Calculated properties

1. α-Al2O3 (R-3c), Y on Al's site next to Zr on Al's site, charge 0, spin 1/2, about C3 symmetry, nucleus: O with 2 Al at 1.83 to 1.84 Å, 1 Zr at 2.16 Å and 1 Y at 2.28 Å, 2.16 Å from the atom with the most spin, mean of 3 alike: DD-PBE0 on HSE06 geometries a<sub>iso</sub>(¹⁷O) -4.26 MHz, A<sub>dip</sub>(¹⁷O) (A∥ = A<sub>iso</sub> + 2A_dip) -3.82 MHz, electric quadrupole interaction constant eQV_zz/h of O-17 -3.41 MHz, spin density integrated over the atom's Voronoi cell 0.042 electrons
2. m-ZrO<sub>2</sub>, Se at the O position, charge +1, spin 1/2, on the O site with 3 Zr at a mean 2.09 Å, about C1 symmetry, nucleus: O with 3 Zr at 2.09 to 2.18 Å, 3.04 Å from the atom with the most spin: PBEsol on HSE06 geometries (remark: this charge is never the stable one) a<sub>iso</sub>(¹⁷O) -5.19 MHz, A<sub>dip</sub>(¹⁷O) (A∥ = A<sub>iso</sub> + 2A_dip) -4.01 MHz, electric quadrupole interaction constant eQV_zz/h of O-17 1.29 MHz, spin density integrated over the atom's Voronoi cell 0.030 electrons
3. B1 MgO, Ti at the Mg position complexed with a Mg monovacancy, charge +2, spin 1, about C2v symmetry, nucleus: O with 6 Mg at 2.08 to 2.14 Å, 2.95 Å from the atom with the most spin, mean of 4 alike: r2SCAN on HSE06 geometries (remark: HSE06, which gave the structure, may spread the hole too far; in a test radical the isotropic part was over 25% off the all-electron value) a<sub>iso</sub>(¹⁷O) -1.89 MHz, A<sub>dip</sub>(¹⁷O) (A∥ = A<sub>iso</sub> + 2A_dip) -2.96 MHz
4. monoclinic HfO<sub>2</sub> (P2<sub>1</sub>/c), Se at the O position, charge +1, spin 1/2, on the O site with 3 Hf at a mean 2.08 Å, about C1 symmetry, nucleus: O with 4 Hf at 2.17 to 2.27 Å, 2.81 Å from the atom with the most spin: PBEsol on HSE06 geometries (remark: this charge is never the stable one) a<sub>iso</sub>(¹⁷O) -21.5 MHz, A<sub>dip</sub>(¹⁷O) (A∥ = A<sub>iso</sub> + 2A_dip) -9.80 MHz, electric quadrupole interaction constant eQV_zz/h of O-17 -0.62 MHz, spin density integrated over the atom's Voronoi cell 0.069 electrons